DFT results

Within HISS, HgMg3Se3Te (No. 156) is found to have a computed direct band gap of 1.587 eV.